r2SCAN-L run on LiGeP (P3m1, no. 156) finished: electron effective mass m* = 0.39 m_e
DFT (LDA) run on Rb2SiSe3 (P-1, no. 2) finished: electron effective mass m* = 0.83 m_e
DFT-PBEsol run on AgRhS2 (R-3m, no. 166) finished: electron effective mass m* = 0.27 m_e
WC run on Sc3RbCu2O6 (C2/m) finished: electron effective mass m* = 0.64 m_e
DFT-PBEsol run on BaSeBr (Immm, no. 71) finished: electron effective mass m* = 0.50 m_e
DFT-PBEsol run on MgAg2SnS4 (I-42m, no. 121) finished: electron effective mass m* = 0.11 m_e
AK13 run on RbKCdO2 (I4mm) finished: electron effective mass m* = 1.54 m_e
DFT-PBEsol run on Rb2K2CdP2 (R-3m, no. 166) finished: electron effective mass m* = 0.26 m_e
DFT-r2SCAN run on HfPtSi (F-43m, no. 216) finished: electron effective mass m* = 1.06 m_e
DFT-PBEsol run on LiZrPtGa (F-43m) finished: electron effective mass m* = 1.91 m_e
DFT-r2SCAN run on CsBaSb (P4/nmm, no. 129) finished: electron effective mass m* = 0.29 m_e
GLLB-SC run on B3NP2 (Imm2, no. 44) finished: electron effective mass m* = 0.36 m_e
DFT (LDA) run on antifluorite Li2O, uniaxially strained by +3% along [111] finished: electron effective mass m* = 0.50 m_e
DFT-r2SCAN run on MgZn4S4Se (Imm2, no. 44) finished: electron effective mass m* = 0.20 m_e
r2SCAN+D3(BJ) run on La4Ge2Br3Cl (Cm, no. 8) (remark: doubtful) finished: electron effective mass m* = 0.39 m_e
DFT-r2SCAN run on In3Ga2AsP4 (Imm2, no. 44) finished: electron effective mass m* = 0.08 m_e
DFT-r2SCAN run on CsSnGaF6 (P1, no. 1) finished: electron effective mass m* = 0.87 m_e
HSE06+D3(BJ) run on P2SSe2 (C2/m) (remark: doubtful) finished: electron effective mass m* = 0.31 m_e
mBJ run on Li3TaTe4 (P-43m, no. 215) finished: electron effective mass m* = 1.55 m_e
DFT (LDA) run on Ag4ZrTe3S (Cm, no. 8) finished: electron effective mass m* = 0.36 m_e
rev-vdW-DF2 run on Sn4Se5S3 (Cm) (remark: doubtful: the gap is so narrow that the bands may be inverted) finished: electron effective mass m* = 0.32 m_e
mBJ run on SnPbCl4 (P-1, no. 2) finished: electron effective mass m* = 0.83 m_e
DFT-PBEsol run on Cs2Al2As2S (C2/m) (remark: doubtful: two programs disagree under PBEsol) finished: electron effective mass m* = 0.35 m_e
DFT-HSE06 run on Ga4AlSb4As (I-4m2, no. 119) finished: electron effective mass m* = 0.06 m_e
MGGAC run on RbFeF6 (R-3m) (remark: doubtful) finished: electron effective mass m* = 8.04 m_e
DFT (LDA) run on RbCuSe (I4/mmm, no. 139) finished: electron effective mass m* = 0.44 m_e
DFT-r2SCAN run on Pb7ZnTe8 (Pmmm, no. 47) finished: electron effective mass m* = 0.20 m_e
DFT-PBEsol run on Ca4SbCl5 (Immm, no. 71) (remark: doubtful) finished: electron effective mass m* = 0.42 m_e
DFT-HSE06 run on kesterite Ag2ZnSiSe4 finished: electron effective mass m* = 0.15 m_e
DFT-r2SCAN run on LiCuGa2Se2S2 (C2) finished: electron effective mass m* = 0.19 m_e
MS2 run on Pb2AlTaO6 (Fm-3m, no. 225) finished: electron effective mass m* = 0.26 m_e
PBEsol+U run on Zn6TiO8 (Fm-3m, no. 225) finished: electron effective mass m* = 0.24 m_e